Crystal, Functional, Remark, Result
I4/m Ga2Te5(101) on Pnma YScO3(100), r2SCAN+rVV10 with HSE06 band edges, -, valence band offset of Ga2Te5 with respect to YScO3 2.44 eV; conduction band offset of Ga2Te5 with respect to YScO3 -2.37 eV
Fm-3m Mg2Si(111)/P6_3mc BeO(10-10), r2SCAN+rVV10, -, work of separation 0.60 J/m^2; minimum interfacial distance 2.18 Å; interfacial dipole 0.36 eV
F-43m ZnS(110)/Pnma GeSe(001) heterojunction, r2SCAN+rVV10 with HSE06 band edges, -, valence band offset of ZnS with respect to GeSe -1.22 eV; conduction band offset of ZnS with respect to GeSe 0.85 eV
Si0.1875Ge0.8125/Ge on Ge(001), HSE06 with spin–orbit coupling, -, conduction band offset of Ge with respect to Si0.1875Ge0.8125 0.009 eV; valence band offset of Si0.1875Ge0.8125 with respect to Ge -0.117 eV; theoretical band gap of Si0.1875Ge0.8125 0.824 eV; theoretical band gap of Ge 0.716 eV
Fd-3m LaRh2(100)/Pnma Sb2S3(100), r2SCAN+rVV10, -, minimum interfacial distance 2.27 Å; interfacial dipole -1.85 eV
I4/mmm WSi2(001)/R-3c TeO3(01-12) stack, r2SCAN+rVV10 with HSE06 band edges, this method failed a lab check: a barrier's change between two metals on one substrate, Schottky barrier Φ_n 0.06 eV; Schottky barrier Φ_p 3.09 eV
diamond(110)–Nb3In interface, r²SCAN, -, interfacial energy per unit area (γ_int) 3.05 J/m^2
I4_1/amd YSi2(001)/R-3m NaInS2(10-14) stack, r2SCAN+rVV10 with HSE06 band edges, this method failed a lab check: a barrier's change between two metals on one substrate, Schottky barrier Φ_n 0.86 eV; Schottky barrier Φ_p 1.94 eV